Simulation summary

Ni4Br5Cl3 (space group P1) was studied in r2SCAN+rVV10, where its mixing energy relative to NiCl2 and NiBr2 in the P21/c structure equals 3.343 meV/atom.